Calculated properties

| crystal | space group | case | theory | result |
|---|---|---|---|---|
| MoWCoNi | P4/nmm | m/n superlattice, m = 1, n = 1 | GGA-PBEsol | density 12.94 g/cm³; mean distance to the nearest neighbour 2.615 Å; lattice constant a 3.718 Å; lattice constant c 7.379 Å; mean distance from Mo to its 12 nearest neighbours 2.625 Å; mean distance from W to its 12 nearest neighbours 2.620 Å |
| Sr2MnZnO2Se2 | P3m1 | - | r2SCAN meta-GGA | density 4.750 g/cm³; mean distance to the nearest neighbour 2.202 Å; lattice constant a 4.059 Å; lattice constant c 11.89 Å; mean distance from Se to its 3 nearest neighbours 2.541 Å |
| ScAlTe3 | Imm2 | m/n superlattice, m = 1, n = 1 | HSE06 hybrid DFT | density 3.810 g/cm³; mean distance to the nearest neighbour 2.658 Å; lattice constant a 7.774 Å; lattice constant b 8.210 Å; lattice constant c 12.42 Å; mean distance from Al to its 4 nearest neighbours 2.648 Å |
| ZnSnTe2 | R-3m | 1 + 1 superlattice | r2SCAN meta-GGA | density 6.622 g/cm³; mean distance to the nearest neighbour 2.970 Å; lattice constant a 4.262 Å; lattice constant c 21.01 Å; mean distance from Sn to its 6 nearest neighbours 3.132 Å; mean distance from Zn to its 6 nearest neighbours 2.915 Å |
| VIr2Si3 | R3m | - | r2SCAN meta-GGA | density 9.323 g/cm³; mean distance to the nearest neighbour 2.454 Å; lattice constant a 3.989 Å; lattice constant c 20.15 Å; mean distance from Ir to its 8 nearest neighbours 2.469 Å |
| RbTlF2 | Pmmn | m/n superlattice, m = 2, n = 2 | r2SCAN+rVV10 | density 6.123 g/cm³; mean distance to the nearest neighbour 2.565 Å; lattice constant a 3.742 Å; lattice constant b 3.910 Å; lattice constant c 12.15 Å; mean distance from Tl to its 5 nearest neighbours 2.699 Å |
| BaSrSn2N4 | I-4 | m/n superlattice, m = 1, n = 1 | HSE06 hybrid DFT | density 6.063 g/cm³; mean distance to the nearest neighbour 2.216 Å; lattice constant a 5.983 Å; lattice constant c 7.933 Å; mean distance from Ba to its 4 nearest neighbours 2.706 Å; mean distance from Sr to its 4 nearest neighbours 2.610 Å |
| Mg4PdPtCu6 | R-3m | 2 + 2 superlattice | r2SCAN meta-GGA | density 7.356 g/cm³; mean distance to the nearest neighbour 2.593 Å; lattice constant a 4.856 Å; lattice constant c 51.73 Å; mean distance from Pd to its 12 nearest neighbours 2.715 Å; mean distance from Pt to its 12 nearest neighbours 2.710 Å |
| MnV2Mo | Immm | - | r2SCAN meta-GGA | density 8.018 g/cm³; mean distance to the nearest neighbour 2.532 Å; lattice constant a 2.968 Å; lattice constant b 4.255 Å; lattice constant c 8.290 Å; mean distance from Mn to its 14 nearest neighbours 2.741 Å |
| K2CeI5Br | Cm | - | r2SCAN meta-GGA | density 3.905 g/cm³; mean distance to the nearest neighbour 3.050 Å; lattice constant a 14.34 Å; lattice constant b 8.251 Å; lattice constant c 6.910 Å; β of the conventional cell 104.0 ° |
| ScCo2Al2 | I4/mmm | - | r2SCAN meta-GGA | density 4.783 g/cm³; mean distance to the nearest neighbour 2.433 Å; lattice constant a 4.011 Å; lattice constant c 9.354 Å; mean distance from Al to its 5 nearest neighbours 2.326 Å |
| Cr3Co | Pm-3n | - | r2SCAN meta-GGA | density 8.044 g/cm³; mean distance to the nearest neighbour 2.296 Å; lattice constant a 4.460 Å; mean distance from Co to its 12 nearest neighbours 2.493 Å |